Crystal	Space group	System	Method	Remark	Result
Cu3 H2 Mo2 O10	P-1, #2	-	r2SCAN+U	-	highest vibration at Γ, without the longitudinal shift 3622 cm⁻¹; share of the strongest infrared line in the strength of all 26 %; strength of the strongest infrared line 2860 km/mol per formula unit; strength per volume of all the infrared lines 52.57 km/mol per Å³; frequency of the strongest infrared line 784 cm⁻¹
Ho3 Pt4	R-3, #148	-	r²SCAN	-	volume 20.0 Å³/atom
Ag1 Al2 Cu1 Te4	I-4, #82	-	a model fitted to full electron-phonon transport (PBEsol, on bands fitted to HSE06's, with spin-orbit coupling)	-	best power factor with electrons, as a mean over directions, by a model fitted to full matrix elements 12 μW/(cm K²)
O7 Sr3 Zr2	I4/mmm, #139	-	DD-RSH-CAM with spin-orbit coupling	-	theoretical band gap 6.13 eV
scheelite-type CaZnF4	-	(213) slab	r²SCAN	-	surface energy 0.65 J/m2
tantalum diantimonide (TaSb2)	C2/m, #12	(20-1) slab	r²SCAN	-	work function 4.83 eV
Bi1 S1 Te1	C2/m, #12	-	r2SCAN+rVV10	-	density 6.56 g/cm³; energy above competing phases 57 meV/atom; cohesive energy 2.98 eV/atom
N3 Sc3 Zr1	C2/m, #12	spin-orbit: if heavy	anisotropic Eliashberg theory in r2SCAN	-	superconducting temperature by anisotropic Eliashberg theory in r2SCAN, with any correction for spin-orbit coupling 0.3 K
K2NiF4-type Ba2ZrO4	-	-	G₀W₀@r2SCAN (with r2SCAN's spin-orbit coupling added)	-	theoretical least direct gap by G0W0 with spin-orbit coupling 5.38 eV; theoretical excess of the least direct gap over the band gap by G0W0 with spin-orbit coupling 0.17 eV
chalcopyrite copper gallium sulfide	-	temperature: 600, bands: hse06, carriers: electrons, doping: 19	perturbation theory (r2SCAN)	-	electronic permittivity, as AMSET was given it 7.4
sodium pentafluorotellurate(IV) (NaTeF5)	Pnma, #62	-	r2SCAN+rVV10	-	net magnetic moment 0.00 μB/atom
potassium cyanamide (K2CN2)	C2/m, #12	-	HSE	-	theoretical band gap 4.67 eV
MgCdGe2P4	I-4	-	HSE	-	formation energy -0.28 eV/atom
Y8ThN6	R-3	-	r²SCAN	-	net magnetic moment 0.00 μB/atom
Mg2 Sn1 Zr1	P4/nmm, #129	start: r²SCAN	G₀W₀@r2SCAN	-	lifetime of electrons at 2 eV by G0W0 5.52 fs; inelastic mean free path of electrons at 2 eV by G0W0 2.8 nm; lifetime of holes at 2 eV by G0W0 4.7 fs; inelastic mean free path of holes at 2 eV by G0W0 2.5 nm; inelastic mean free path of electrons at 5 eV by G0W0 0.9 nm
Ag1 Cu1 O4 V1	Pnma, #62	-	Meep, on r2SCAN with the gap of HSE06	-	wire-grid extinction ratio at 193 nm 35.6 dB; wire-grid transmittance at 193 nm 24 %
Fe5 Zn4	I4/mmm, #139	-	r²SCAN	-	width of the hyperbolic range of photon energy 0.00 eV; chroma C* 6; lightness L* 80; redness a* 3; yellowness b* 5; least plasma energy over polarisations 5.58 eV
Cu2 Mg1 Si1 Te4	I-42m, #121	-	HSE06 with spin-orbit coupling	-	excess of the least direct gap over the band gap by HSE06 with spin-orbit coupling 0.07 eV; narrowing of HSE06's band gap by spin-orbit coupling 0.22 eV
La1 S6 Y3	R-3, #148	-	r2SCAN+rVV10	-	bulk modulus 69 GPa
takedaite (calcium orthoborate)	-	temperature: 60	r²SCAN	-	lattice thermal conductivity in its best direction at 60 K by the Boltzmann equation in r2SCAN 8.39 W/(m K); mean lattice thermal conductivity with one isotope of each element at 60 K by the Boltzmann equation in r2SCAN 7.64 W/(m K); share of the heat-carrying phonons' scattering that is by four-phonon collisions at 60 K by the Boltzmann equation in r2SCAN 5.2 %; free path beyond which half of the heat is carried at 60 K by the Boltzmann equation in r2SCAN 75.5 nm; lattice thermal conductivity along a at 60 K by the Boltzmann equation in r2SCAN 7.15 W/(m K); lattice thermal conductivity along b at 60 K by the Boltzmann equation in r2SCAN 7.15 W/(m K)
Os1 Si1 Zr1	Pnma, #62	-	G₀W₀@r2SCAN	-	lifetime of electrons at 2 eV by G0W0 9.8 fs; inelastic mean free path of electrons at 2 eV by G0W0 2.5 nm; inelastic mean free path of electrons at 5 eV by G0W0 0.7 nm; lifetime of holes at 2 eV by G0W0 6.3 fs; inelastic mean free path of holes at 2 eV by G0W0 1.2 nm
Ag1 Al1 Hg2 Se4	I-4, #82	(001) slab	r²SCAN	may be polar	surface energy 0.37 J/m2
Ba1 Ga4 O7	Pnma, #62	-	r²SCAN	-	shear modulus 26 GPa; Young's modulus 66 GPa
Fe1 Ge1 Sc1	P-62m, #189	-	r²SCAN	-	net magnetic moment 0.00 μB/atom